Simulation summary

When boron nitride (BN) (space group P-6m2) (+1% uniaxial strain along [11-20], other dimensions held) is calculated with rev-vdW-DF2, the energy difference ΔE with respect to the unstrained lattice is 2.340 meV per atom and the uniaxial stress (tension positive) is 8.673 GPa. We ran PBE on a 2D form of Bi2InSbTe6 (+0.5% biaxial strain in its plane) and found that its energy difference ΔE with respect to the unstrained lattice is 0.223 meV per atom and its mean in-plane stress (σxx + σyy)/2 (negative in compression) is 0.325 N/m. We ran LDA on a 2D form of BiSbTe3 (+2% biaxial strain in its plane) and found that its energy difference ΔE with respect to the unstrained lattice is 5.718 meV per atom and its mean in-plane stress (σxx + σyy)/2 (negative in compression) is 1.452 N/m. We ran MACE-MPA-0 (machine-learned potential) on zinc metasilicate (ZnSiO3) (space group R32) (-1% biaxial strain in the (0001) plane) and found that its energy difference ΔE with respect to the unstrained lattice is 2.661 meV per atom and its avg. in-plane stress (+ = tension) is -4.756 GPa. We ran MACE-MPA-0 (machine-learned potential) on ordered Na0.5Li0.5NbO3 (space group R3) (-2.4% uniaxial strain along [0001], other dimensions held) and found that its energy difference ΔE with respect to the unstrained lattice is 3.878 meV per atom and its uniaxial stress (tension positive) is -4.371 GPa. We ran PBEsol on Ba2TiNbS6 (space group P-3m1) (-2.4% uniaxial strain along [1-100]) and found that its energy difference ΔE with respect to the unstrained lattice is 3.435 meV per atom and its uniaxial stress (tension positive) is -1.973 GPa. When Ge5Si11 (space group Pm) (-1% biaxial strain in the (010) plane) is calculated with GFN1-xTB (tight binding), the energy difference ΔE with respect to the unstrained lattice is 2.297 meV per atom and the avg. in-plane stress (+ = tension) is -1.619 GPa. When Al3B5N8 (space group Cm) (+1% uniaxial strain along [100]) is calculated with r2SCAN, the energy difference ΔE with respect to the unstrained lattice is 1.091 meV per atom and the uniaxial stress (tension positive) is 5.042 GPa. We ran rev-vdW-DF2 on Mo3VS2Te6 (space group Pmm2) (+3% biaxial strain in the (010) plane) (remark: doubtful) and found that its energy difference ΔE with respect to the unstrained lattice is 18.38 meV per atom. We ran rVV10 on hexagonal GST-225 (space group P-3m1) (-2.4% biaxial strain in the (0001) plane, other dimensions held) and found that its energy difference ΔE with respect to the unstrained lattice is 11.84 meV per atom and its avg. in-plane stress (+ = tension) is -2.636 GPa. We ran SevenNet-l3i5 (machine-learned potential) on Ga2PBi (space group R3m) (-2% uniaxial strain along [0001]) and found that its energy difference ΔE with respect to the unstrained lattice is 2.103 meV per atom and its uniaxial stress (tension positive) is -1.284 GPa. When Ag2CoSn (space group P4/nmm) (+3.6% shear strain between [001] and [110]) is calculated with PET-OMAD-S (machine-learned potential), the energy difference ΔE with respect to the unstrained lattice is 2.418 meV per atom and the shear stress σs is 1.344 GPa. When ordered Sc0.6In0.2Al0.2N (space group I4mm) (+1% biaxial strain in the (110) plane) is calculated with PBEsol, the energy difference ΔE with respect to the unstrained lattice is 2.540 meV per atom and the avg. in-plane stress (+ = tension) is 3.808 GPa. We ran SevenNet-l3i5+D3(BJ) (machine-learned potential) on Si11GeN16 (space group P1) (-1% uniaxial strain along [001]) and found that its energy difference ΔE with respect to the unstrained lattice is 1.047 meV per atom and its uniaxial stress (tension positive) is -3.169 GPa. We ran SevenNet-l3i5 (machine-learned potential) on ordered In0.25Ga0.25Al0.5As0.5Sb0.5 (space group Pm) (+1.2% biaxial strain in the (001) plane) and found that its energy difference ΔE with respect to the unstrained lattice is 2.126 meV per atom and its avg. in-plane stress (+ = tension) is 0.997 GPa. When Ge2BiSbTe5 (space group R3m) (+3% shear strain between [11-20] and [0001]) is calculated with rev-vdW-DF2, the energy difference ΔE with respect to the unstrained lattice is 1.112 meV per atom and the shear stress σs is 0.363 GPa. We ran PET-OMAD-S+D3(BJ) (machine-learned potential) on BaSrZr2O6 (space group P4/mmm) (+0.75% biaxial strain in the (001) plane) and found that its energy difference ΔE with respect to the unstrained lattice is 1.810 meV per atom and its avg. in-plane stress (+ = tension) is 2.701 GPa. When Mg3ZnO4 (space group Pmm2) (-1.5% biaxial strain in the (010) plane) is calculated with PBEsol, the energy difference ΔE with respect to the unstrained lattice is 4.464 meV per atom and the avg. in-plane stress (+ = tension) is -4.231 GPa. When CuGaAsCl (space group Cc) (+0.75% uniaxial strain along [010]) is calculated with MACE-MPA-0 (machine-learned potential), the energy difference ΔE with respect to the unstrained lattice is 0.104 meV per atom and the uniaxial stress (tension positive) is 0.173 GPa. We ran PET-OMAD-S (machine-learned potential) on W7Mo (space group C2/m) (+1.5% biaxial strain in the (001) plane) and found that its energy difference ΔE with respect to the unstrained lattice is 9.763 meV per atom and its avg. in-plane stress (+ = tension) is 6.576 GPa. When a sheet of HfSSe (-1.6% uniaxial strain along a shortest lattice vector) is calculated with LDA, the energy difference ΔE with respect to the unstrained lattice is 2.841 meV per atom and the σ2D (uniaxial, tensile positive) is -1.318 N/m. When ordered Ba3Si0.5Ge0.5O5 (space group I-42m) (-0.5% biaxial strain in the (110) plane) is calculated with MACE-MPA-0 (machine-learned potential), the energy difference ΔE with respect to the unstrained lattice is 0.368 meV per atom and the avg. in-plane stress (+ = tension) is -0.668 GPa. When TiWO5 (space group Amm2) (+1.5% biaxial strain in the (010) plane) is calculated with MACE-MPA-0 (machine-learned potential), the energy difference ΔE with respect to the unstrained lattice is 7.404 meV per atom and the avg. in-plane stress (+ = tension) is 5.696 GPa. When ordered Ge0.75Si0.25 (space group P3m1) (+1.2% uniaxial strain along [1-100]) is calculated with PBE, the energy difference ΔE with respect to the unstrained lattice is 1.208 meV per atom and the uniaxial stress (tension positive) is 1.488 GPa. When B1 indium(III) nitride (+1.5% uniaxial strain along [001], other dimensions held) is calculated with MACE-MPA-0 (machine-learned potential), the energy difference ΔE with respect to the unstrained lattice is 2.302 meV per atom and the uniaxial stress (tension positive) is 3.682 GPa. We ran PBEsol on MgCd2Zn3Se6 (space group P31m) (+2.4% uniaxial strain along [1-100], other dimensions held) (remark: doubtful: it includes the strain energy of another functional's geometry) and found that its energy difference ΔE with respect to the unstrained lattice is -3.510 meV per atom. We ran PET-OMAD-S (machine-learned potential) on TiTaW2Mo4 (space group P4/mmm) (+1.5% biaxial strain in the (001) plane) and found that its energy difference ΔE with respect to the unstrained lattice is 8.409 meV per atom and its avg. in-plane stress (+ = tension) is 5.709 GPa. When Mn6FeNi7 (space group P4/mmm) (-1.5% biaxial strain in the (001) plane) is calculated with PBE (remark: doubtful), the energy difference ΔE with respect to the unstrained lattice is -0.203 meV per atom. When ordered Sn0.25Si0.75 (space group R3m) (+1.5% uniaxial strain along [0001]) is calculated with PBEsol0 (remark: doubtful: it includes the strain energy of another functional's geometry), the energy difference ΔE with respect to the unstrained lattice is 2.879 meV per atom. We ran GFN1-xTB (tight binding) on InGaN2 (space group Cm) (+1.5% uniaxial strain along [001]) and found that its energy difference ΔE with respect to the unstrained lattice is 1.452 meV per atom and its uniaxial stress (tension positive) is 2.078 GPa. When HfZr2TaSe8 (space group C2/m) (+2.4% shear strain between [001] and [010]) is calculated with PBE+D3(BJ), the energy difference ΔE with respect to the unstrained lattice is 1.959 meV per atom and the shear stress σs is 1.119 GPa. We ran SevenNet-l3i5 (machine-learned potential) on ordered InP0.5Sb0.5 (space group P3m1) (+0.5% uniaxial strain along [0001]) and found that its energy difference ΔE with respect to the unstrained lattice is 0.165 meV per atom and its uniaxial stress (tension positive) is 0.331 GPa.